Compound  Case  Method  Remark  Initial-state Ga 1s binding-energy shift (relative to its element's mean in the defect-free film) [eV]  Initial-state Ga 1s binding-energy shift (relative to the same atom without the defect) [eV]
a-InGaZnO4 at a low density of 4.75 g/cm³  Ga atom (bonded to 4 O; 3.12 Å from the defect) at an O vacancy (charge 0; the missing O was bonded to 1 In and 2 Zn; nearest metals In at 2.0 Å, Zn at 2.2 Å, Zn at 2.6 Å, Ga at 3.1 Å and Ga at 3.3 Å)  r2SCAN  not checked against measurements; a learned potential made the glass; includes a lasting rearrangement of the glass; with the core hole its sign may differ  -0.05  0.21